crystal  symmetry  theory  formation energy per atom [eV per atom]
Nb2Cu5Al  Pmmm  DFT (r2SCAN)  0.16
SbTi3  Pm-3n, No. 223  DFT (r2SCAN)  -0.43